Computed values

At the DFT (PBEsol) level, orthorhombic InNiCoSb (space group Pmma, orthorhombic) (biaxially strained by +3% in the (100) plane) shows a lattice constant a of 4.854 Å, a lattice constant b of 4.067 Å, a lattice constant c of 6.999 Å, a density of 8.513 g/cm³, a mean distance to the nearest neighbour of 2.520 Å and a shortest distance from Ni to its first shell of neighbours of 2.427 Å.
At the LAK level, tetragonal BiLaS (space group P4/nmm, tetragonal) (biaxially strained by -1.6% in the (001) plane) shows a calculated band gap of 0.0 eV.